Computed values

We ran HSE06+SOC on In0.3125Ga0.6875Sb/AlAs0.125Sb0.875 on In0.125Al0.875Sb(001) and found that its electron barrier from the first layer into the second is 0.567 eV, its hole barrier from the first layer into the second is 0.470 eV, its calculated first layer's gap is 0.299 eV and its calculated second layer's gap is 1.34 eV.
When the AlPSb (Sb content 25%)/InGaP (In content 12.5%) interface grown on AlAs0.0625P0.9375(110) is calculated with HSE06+SOC, the electron barrier from the first layer into the second is 0.778 eV, the hole barrier from the first layer into the second is 0.348 eV, the calculated first layer's gap is 1.03 eV and the calculated second layer's gap is 2.16 eV.
We ran HSE06+SOC on the SiGe (Ge content 90.625%)/Si0.59375Ge0.28125Sn0.125 interface grown on Si0.75Ge0.25(001) and found that its electron barrier from the first layer into the second is -0.270 eV, its hole barrier from the first layer into the second is 0.231 eV, its calculated first layer's gap is 0.634 eV and its calculated second layer's gap is 0.594 eV.
We ran HSE06+SOC on the In0.3125Ga0.6875As0.125Sb0.875/In0.125Al0.875As0.4375Sb0.5625 interface grown on GaSb(001) and found that its electron barrier from the first layer into the second is 0.502 eV, its hole barrier from the first layer into the second is 0.526 eV, its calculated first layer's gap is 0.333 eV and its calculated second layer's gap is 1.36 eV.
When In0.1875Ga0.8125As0.0625Sb0.9375/In0.1875Al0.6875Ga0.125As0.0625Sb0.9375 on GaSb(001) is calculated with HSE06+SOC, the electron barrier from the first layer into the second is 0.622 eV, the hole barrier from the first layer into the second is 0.313 eV, the calculated first layer's gap is 0.380 eV and the calculated second layer's gap is 1.32 eV.
We ran HSE06+SOC on the InGaAs (In content 93.75%)/InAlP (In content 87.5%) interface grown on AlAs0.25Sb0.75(001) and found that its electron barrier from the first layer into the second is 0.627 eV, its hole barrier from the first layer into the second is 0.305 eV, its calculated first layer's gap is 0.321 eV and its calculated second layer's gap is 1.25 eV.
When the ZnSTe (Te content 50%)/InAlP (In content 12.5%) interface grown on GaAs0.71P0.29(110) is calculated with HSE06+SOC (remark: this method failed a lab check: barrier for electrons), the electron barrier from the first layer into the second is -0.496 eV.
We ran HSE06+SOC on the ZnO/CdZnO (Cd content 6.25%) interface grown on Cd0.0625Zn0.9375O(10−10) and found that its electron barrier from the first layer into the second is -0.165 eV, its calculated first layer's gap is 2.44 eV and its calculated second layer's gap is 2.29 eV.
We ran a dielectric-dependent hybrid+SOC on BaHf0.25Ti0.75O3/SrSnO3 on BaHf0.25Ti0.75O3(001) (remark: this method failed a lab check: barrier for electrons) and found that its electron barrier from the first layer into the second is 0.160 eV.
We ran HSE06+SOC on the GaAs/Ge interface grown on In0.25Ga0.75As(110) (remark: this method failed a lab check: barrier for electrons) and found that its electron barrier from the first layer into the second is -0.0319 eV. When the interface of Ge with GaAs is measured, the conduction band offset is 0.268 eV (GaAs's edge is the higher, 300 K).
We ran a dielectric-dependent hybrid+SOC on the Ca0.5Pb0.5HfO3/CaSnO3 interface grown on TbScO3(001) (remark: this method failed a lab check: barrier for electrons) and found that its electron barrier from the first layer into the second is -1.05 eV.
When β-Al0.5In0.25Ga1.25O3/β-Al1.25In0.25Ga0.5O3 on β-AlIn0.5Ga0.5O3(−201) is calculated with a dielectric-dependent hybrid+SOC, the electron barrier from the first layer into the second is 0.446 eV, the calculated first layer's gap is 5.06 eV and the calculated second layer's gap is 5.83 eV.